Computed values

B2GP-PLYP-D3(BJ)//ωB97X-D3(BJ) predicts that the electron-induced breakup of a free GeH2(SiH3) molecule into structurally rearranged GeH(SiH3)⁺, a neutral hydrogen atom and 2 outgoing electrons (remark: not checked against measurements) has a thermochemical threshold at 0 K of 10.47 eV.

r2SCAN-D4//ωB97X-D3(BJ) predicts that gas-phase Cl⁺ formation via e⁻ + ReCl → Re + Cl⁺ + 2e⁻ (remark: not checked against measurements; includes a large, rough spin-orbit shift; a ground state's spin is unsure) has a thermochemical threshold at 0 K of 16.67 eV.

B2GP-PLYP-D3(BJ)//ωB97X-D3(BJ) gives the gas-phase dissociative electron attachment e⁻ + GaMe2(O2CH) → GaMe(O2CH)⁻ + CH3 (remark: not checked against measurements) a thermochemical threshold at 0 K of 1.70 eV.

r2SCAN-D4//ωB97X-D3(BJ) gives the gas-phase dissociative ionization e⁻ + Me2C=CH2 → CH3C(CH2)2⁺ + H + 2 e⁻ (parent molecule: isobutene) a thermochemical threshold at 0 K of 11.55 eV.

PBE0-D3(BJ)//ωB97X-D3(BJ) predicts that the gas-phase dissociative ionization e⁻ + SiH3(NEtMe) → SiH3 + NEtMe⁺ (rearranged) + 2 e⁻ (remark: not checked against measurements) has a thermochemical threshold at 0 K of 8.85 eV.

PBE0-D3(BJ)//ωB97X-D3(BJ) predicts that the reaction SeH(CF3)(g) + e⁻ → Se(CF3)⁺(g) + H(g) + 2e⁻ (remark: not checked against measurements) has a thermochemical threshold at 0 K of 13.10 eV.

PBE0-D3(BJ)//ωB97X-D3(BJ) predicts that the gas-phase dissociative ionization e⁻ + MoCpMe(CO)3 → MoCpMe(CO)2 + CO⁺ + 2 e⁻ (remark: not checked against measurements) has a thermochemical threshold at 0 K of 15.74 eV.

CCSD(T)//ωB97X-D3(BJ) gives the gas-phase ion-pair dissociation e⁻ + MoF5Cl → MoF4Cl⁺ + F⁻ + e⁻ (remark: not checked against measurements; some of this molecule's thresholds have a large triples correction) a thermochemical threshold at 0 K of 9.83 eV.

B2GP-PLYP-D3(BJ)//ωB97X-D3(BJ) gives the reaction PCl2(SH)(g) + e⁻ → PCl(SH)⁺(g) + Cl(g) + 2e⁻ (remark: not checked against measurements) a thermochemical threshold at 0 K of 11.06 eV.

ωB97M-V//ωB97X-D3(BJ) gives the gas-phase dissociative ionization e⁻ + BH2(NEt2) → BH2 + NEt2⁺ (rearranged) + 2 e⁻ (remark: not checked against measurements) a thermochemical threshold at 0 K of 10.72 eV.

r2SCAN-D4//ωB97X-D3(BJ) gives the gas-phase dissociative electron attachment e⁻ + Zr(CH2tBu)Cl3 → Zr(CH2tBu)Cl2 + Cl⁻ (remark: not checked against measurements) a thermochemical threshold at 0 K of 1.56 eV.

PBE0-D3(BJ)//ωB97X-D3(BJ) predicts that the gas-phase ion-pair formation e⁻ + SiMe(OMe)2 → Si(OMe)2⁺ + CH3⁻ + e⁻ (remark: not checked against measurements) has a thermochemical threshold at 0 K of 10.32 eV.